Calculated properties

With PBEsol, we obtain for TaIrCoAl [P4mm] a density of states within about 0.4 eV of the Fermi level of 0.634 states/eV per atom.
With HSE06, we obtain for a Cd dopant on a Ta site in AlB2-type tantalum diboride (on 1 of 24 sublattice sites) a density of states within about 0.4 eV of the Fermi level of 0.260 states/eV per atom.
Calculations on Pd substituting for Ag in AgInGa5 [P4/mmm] (1 in 8) with optB88-vdW yield a density of states within about 0.4 eV of the Fermi level of 0.384 states/eV per atom.
Calculations on a Li dopant on a Cu site in Rh<sub>4</sub>CuAl<sub>3</sub> [Pmmm] (on 1 of 4 sublattice sites) with r2SCAN yield a density of states within about 0.4 eV of the Fermi level of 0.363 states/eV per atom.